Simulation summary

Cr at the Σ7 symmetric tilt grain boundary of bcc Mo with boundary plane (321) and tilt axis [$\bar{1}$11], solute on the Mo site 2.9 Å away from the interface plane, boundary area of 0.93 nm² per solute atom
functional: r2SCAN
remark: this method missed its lab check
energy change on moving the solute from a substitutional site in bulk Mo to the segregation site: -0.08 eV

S segregant at the N-terminated Mo(110)/WC-type TaN(0001) coincidence interface, substitutional solute on the Mo sublattice at 1.5 Å from the interfacial plane, 1.05 nm² per solute, 15:14 supercell matching, rotation 0.4°, in-plane strain in TaN of 1.4% and -0.7%
functional: r2SCAN
remark: not checked against measurements; an idealized interface, with no sites tried inside the TaN
energy change on moving the solute from a substitutional site in bulk Mo to the segregation site: -0.70 eV

yttrium at the coincidence-lattice interface between the (001) faces of Mo and TiN, area per solute 0.79 nm², supercell with 8:9 surface cells, rotation angle 45°, in-plane strains in TiN of -0.7% and -0.7%
functional: RPBE
remark: not checked against measurements; an idealized interface, with no sites tried inside the TiN
lowest segregation energy, referenced to a substitutional site in bulk Mo (negative values favour segregation): -2.45 eV